Calculated properties

Calculations on wurtz-kesterite Ag$_2$FeSiS$_4$ with r2SCAN meta-GGA yield a theoretical density of 4.26 g/cc, an E$_{compound}$ − E$_{competing}$ phases of 6 meV per atom and a cohesive energy per atom of 3.86 eV/atom. As measured, Ag2FeSiS4 (monoclinic) has a density of 4.242 g/cm³ (single crystal, calculated from X-ray cell).

With r2SCAN+D4, we obtain for GaTe2S4Cl3 [P-1] a theoretical density of 3.13 g/cc.

Calculations on VAu4 [I4/m] with DFT (PBE) yield a theoretical density of 16.15 g/cc, an E$_{compound}$ − E$_{competing}$ phases of 5 meV per atom, a cohesive energy per atom of 3.54 eV/atom and a total DOS at the Fermi energy of 0.96 per eV per atom.

Calculations on Ba$_2$Mg$_2$PtZn$_5$ [P4mm] with r2SCAN meta-GGA yield a theoretical density of 6.10 g/cc, a cohesive energy per atom of 2.39 eV/atom and a total DOS at the Fermi energy of 0.52 per eV per atom.

Calculations on NaCrF$_3$ [P-1] with DFT (PBE) yield a theoretical density of 3.21 g/cc, an E$_{compound}$ − E$_{competing}$ phases of 130 meV per atom and a cohesive energy per atom of 4.17 eV/atom.

With r2SCAN+U, we obtain for LiMnFeCl$_6$ [Pnn2] a theoretical density of 2.88 g/cc.

With r2SCAN meta-GGA, we obtain for Sc$_5$NiSi$_4$ [Cmcm] a theoretical density of 3.65 g/cc, an E$_{compound}$ − E$_{competing}$ phases of 68 meV per atom, a cohesive energy per atom of 5.14 eV/atom and a total DOS at the Fermi energy of 0.71 per eV per atom.

Calculations on CsBaLaWO$_6$ [F-43m] with r2SCAN meta-GGA yield a theoretical density of 7.00 g/cc, an E$_{compound}$ − E$_{competing}$ phases of 65 meV per atom and a cohesive energy per atom of 6.03 eV/atom.

Calculations on CrB-type LaGa with r2SCAN meta-GGA yield a theoretical density of 6.18 g/cc, an E$_{compound}$ − E$_{competing}$ phases of -13 meV per atom, a cohesive energy per atom of 4.08 eV/atom and a total DOS at the Fermi energy of 0.65 per eV per atom.

With vdW-DF-cx, we obtain for arsenious sulfide (As$_2$S$_3$) [R3c] a theoretical density of 3.33 g/cc and an E$_{compound}$ − E$_{competing}$ phases of 32 meV per atom. When As2S3 (orpiment, P21/c) is measured, the density is 3.49 g/cm³ (specific gravity).

Calculations on Na$_4$Fe$_5$O$_{10}$ [P-1] with r2SCAN+U yield a theoretical density of 4.18 g/cc and an E$_{compound}$ − E$_{competing}$ phases of 31 meV per atom.

Calculations on cubic manganese hexafluorozirconate with r2SCAN meta-GGA yield a theoretical density of 3.10 g/cc, an E$_{compound}$ − E$_{competing}$ phases of 18 meV per atom and a cohesive energy per atom of 5.38 eV/atom. When it is measured, the density is 3.177 g/cm³ (cubic, ordered ReO3 type, X-ray density).

Calculations on TiAuIn [F-43m] with r2SCAN meta-GGA yield a theoretical density of 9.60 g/cc, an E$_{compound}$ − E$_{competing}$ phases of 1 meV per atom and a cohesive energy per atom of 3.87 eV/atom.

With r2SCAN meta-GGA, we obtain for Rb2NaTaS4 [Fddd] a theoretical density of 3.18 g/cc, an E$_{compound}$ − E$_{competing}$ phases of 46 meV per atom and a cohesive energy per atom of 4.21 eV/atom.

With r2SCAN+U, we obtain for FeTcO4 [C2/m] a theoretical density of 5.73 g/cc, an E$_{compound}$ − E$_{competing}$ phases of 15 meV per atom and a total DOS at the Fermi energy of 0.28 per eV per atom.

Calculations on CsMnCl$_4$ [R-3] with DFT (PBE) yield a theoretical density of 2.81 g/cc, an E$_{compound}$ − E$_{competing}$ phases of 12 meV per atom and a cohesive energy per atom of 3.12 eV/atom.

With r2SCAN meta-GGA, we obtain for ScMn$_2$Ge$_2$ [I4/mmm] a theoretical density of 6.00 g/cc, a cohesive energy per atom of 4.09 eV/atom and a total DOS at the Fermi energy of 0.675 per eV per atom.

With optB86b-vdW, we obtain for Pa$_2$Re [R-3m] a theoretical density of 17.12 g/cc, an E$_{compound}$ − E$_{competing}$ phases of 298 meV per atom and a total DOS at the Fermi energy of 1.40 per eV per atom.

Calculations on Ni$_2$Al$_2$Si [P-3m1] with r2SCAN meta-GGA yield a theoretical density of 5.13 g/cc, an E$_{compound}$ − E$_{competing}$ phases of 15 meV per atom, a cohesive energy per atom of 4.82 eV/atom and a total DOS at the Fermi energy of 0.24 per eV per atom.

Calculations on WMoF$_6$ [P31c] with r2SCAN meta-GGA yield a theoretical density of 5.84 g/cc, an E$_{compound}$ − E$_{competing}$ phases of 213 meV per atom and a cohesive energy per atom of 4.71 eV/atom.

With DFT (PBE), we obtain for Yb$_3$S$_2$F$_4$ [I4/mmm] a theoretical density of 7.67 g/cc, an E$_{compound}$ − E$_{competing}$ phases of -97 meV per atom, a cohesive energy per atom of 4.79 eV/atom and a total DOS at the Fermi energy of 1.97 per eV per atom.

Calculations on Zr$_2$SnN$_4$ [Fd-3m] with r2SCAN meta-GGA yield a theoretical density of 6.25 g/cc, an E$_{compound}$ − E$_{competing}$ phases of 70 meV per atom, a cohesive energy per atom of 5.97 eV/atom and a total DOS at the Fermi energy of 0.01 per eV per atom.

With r2SCAN meta-GGA, we obtain for K$_2$ZrGe$_2$O$_7$ [C2/c] a theoretical density of 4.08 g/cc, an E$_{compound}$ − E$_{competing}$ phases of -45 meV per atom and a cohesive energy per atom of 5.35 eV/atom.

Calculations on CeCrTaO$_6$ [Cm] with DFT (PBE) yield a theoretical density of 6.53 g/cc, an E$_{compound}$ − E$_{competing}$ phases of 21 meV per atom and a cohesive energy per atom of 6.71 eV/atom.

With DFT (PBE), we obtain for RuP2 [Cmc21] a theoretical density of 6.27 g/cc, an E$_{compound}$ − E$_{competing}$ phases of 333 meV per atom, a cohesive energy per atom of 4.87 eV/atom and a total DOS at the Fermi energy of 0.32 per eV per atom. Experiment gives RuP2 (Pnnm) a density of 6.261 g/cm³ (x-ray).

Calculations on ThIr$_3$B$_2$ [P6/mmm] with DFT (PBEsol) yield a theoretical density of 16.79 g/cc and a total DOS at the Fermi energy of 0.37 per eV per atom.

Calculations on Ba(O2)3 [C2/c] with r2SCAN meta-GGA yield a theoretical density of 3.40 g/cc, an E$_{compound}$ − E$_{competing}$ phases of 76 meV per atom and a cohesive energy per atom of 3.56 eV/atom.

With r2SCAN+U, we obtain for Fe2O2(SO4) [R3m] a theoretical density of 3.56 g/cc.

With r2SCAN meta-GGA, we obtain for zinc tantalate (ZnTa$_2$O$_6$) [P4$_2$/mnm] a theoretical density of 8.42 g/cc, an E$_{compound}$ − E$_{competing}$ phases of 7 meV per atom and a cohesive energy per atom of 6.61 eV/atom.

Calculations on kagome potassium vanadium antimonide (spin-unpolarized) with r2SCAN meta-GGA yield a theoretical density of 5.59 g/cc, a cohesive energy per atom of 3.36 eV/atom and a total DOS at the Fermi energy of 0.702 per eV per atom.

With r2SCAN+U, we obtain for Bi2CoO6 [P42/mnm] a theoretical density of 8.30 g/cc, an E$_{compound}$ − E$_{competing}$ phases of 44 meV per atom and a total DOS at the Fermi energy of 0.14 per eV per atom.

Calculations on Ba3Pb3V4O16 [P1] with r2SCAN meta-GGA yield a theoretical density of 6.15 g/cc, an E$_{compound}$ − E$_{competing}$ phases of 10 meV per atom and a cohesive energy per atom of 5.63 eV/atom.